First-principles data

r²SCAN-D4/SMD//B3LYP-D4 predicts that the aqueous Ga(OH)₂(H₂O)-PH₂ + OH⁻ reaction (Ga–P cleavage, GaP cluster model) (3 further explicit waters, etchant at 1 mol/L, an alternative to the lowest path found, hydrolysis) (remark: this method missed its lab check; the metal has fewer neighbors than in many solids, so may react far more easily than its film; the metal may hold too few waters; ωB97M-V's barriers on metals are below measured ones) has a Gibbs free energy barrier at 25 °C (largest rise from the reactants or any preceding minimum) of 98.1 kJ/mol.
r²SCAN-D4/SMD//B3LYP-D4 gives the aqueous In–As oxidation reaction between Br₂ and the InCl₂(H₂O)–AsH₂ molecular cluster model of InAs (concerted oxidation with 3 additional explicit waters, etchant concentration 1 mol L⁻¹) (remark: this method missed its lab check; rough, as its top isn't a saddle; the metal has fewer neighbors than in many solids, so may react far more easily than its film; the metal may hold too few waters; ωB97M-V's barriers on metals are below measured ones) a Gibbs free energy barrier at 25 °C (largest rise from the reactants or any preceding minimum) of 13.0 kJ/mol and a decadic logarithm of the Eyring–Polanyi rate per bond in s⁻¹ at 25 °C with etchant at 1 mol dm⁻³ of 10.5.
ωB97M-V/C-PCM//B3LYP-D4 gives the aqueous cleavage of the Ga-O bond of Ga(OH)2(H2O)-OGa(OH)2(H2O) (a cluster model of Ga2O3) by H3PO4 (3 further explicit waters, etchant at 1 mol/L, an alternative to the lowest path found, a path on which the metal first binds the new group) (remark: this method missed its lab check; the metal has fewer neighbors than in many solids, so may react far more easily than its film; the metal may hold too few waters; ωB97M-V's barriers on metals are below measured ones; forms with a further bridge, which can be much lower, were left out) a Gibbs free energy barrier at 25 °C (largest rise from the reactants or any preceding minimum) of 44.8 kJ/mol.
r²SCAN-D4/SMD//B3LYP-D4 predicts that the aqueous cleavage of the Ge-O bond of Ge(OH)2F-OSiH3 (a cluster model of SiGe's oxide) by H2O2 (keeping its O-O bond) (extra explicit waters: 3, etchant: 1 M, mechanism: associative) (remark: this method missed its lab check) has a Gibbs free energy barrier at 25 °C (largest rise from the reactants or any preceding minimum) of 43.8 kJ/mol and a decadic logarithm of the Eyring–Polanyi rate per bond in s⁻¹ at 25 °C with etchant at 1 mol dm⁻³ of 5.1.